compound, space group, case, functional, remark, formation energy [eV]
YCI, -, "neutral I vacancy in a sheet, 24-atom cell, from the pure elements", GGA-PBEsol, -, 2.8
alpha-CTa2, -, "neutral Ta vacancy defect, supercell of 27 atoms, under carbon-rich conditions", GGA-PBEsol, -, 4.7
β-bismuth tetratitanate, -, "neutral Ti self-interstitial, relative to the pure elements, supercell of 34 atoms", SevenNet-l3i5 (machine-learned potential), -, -0.4
AgAlTe2 (silver aluminum telluride), "R-3m, rhombohedral", "neutral Te vacancy defect, relative to the pure elements, supercell of 52 atoms", LDA, doubtful: it includes the strain energy of another functional's geometry, 1.2
gray selenium (Se), -, "neutral monovacancy, relative to the pure elements, supercell of 27 atoms", GGA-PBEsol, -, 1.3
TiTaSi4, Amm2, "neutral Si-on-Ti antisite, 30-atom cell, from the pure elements", r²SCAN, -, 4.2
chalcopyrite ZnGeP2, I-42d, "neutral Cu interstitial, 32-atom cell, from the pure elements", LDA, -, 1.9
ZrHfCN, "R3m, rhombohedral", "neutral N vacancy defect, relative to the pure elements, supercell of 28 atoms", optB88-vdW, doubtful: it includes the strain energy of another functional's geometry, 3.5